{"formula": "gas-phase bond fission of TaO2Cl yielding TaOCl + O", "xc": "ωB97M-V//ωB97X-D3(BJ)", "remark": "not checked against measurements; a ground state's spin is unsure; spin-contaminated; lacks the spin-orbit correction", "BDE(0 K) [eV]": 6.86}
{"formula": "gas-phase bond fission of MoH5 yielding MoH4 + H", "xc": "CCSD(T)//ωB97X-D3(BJ)", "remark": "not checked against measurements", "BDE(0 K) [eV]": 2.16}
{"formula": "gas-phase bond fission of C2H5Br yielding C2H5 + Br", "case": "parent molecule: bromoethane", "xc": "PBE0-D3(BJ)//ωB97X-D3(BJ)", "remark": "not checked against measurements", "BDE(0 K) [eV]": 2.93}
{"formula": "reaction Co(CO)(NO)(PH3)(g) → Co(CO)(PH3)(g) + NO(g)", "xc": "B2GP-PLYP-D3(BJ)//ωB97X-D3(BJ)", "remark": "not checked against measurements; the double hybrid and the other functionals disagree; spin-contaminated", "BDE(0 K) [eV]": 0.77}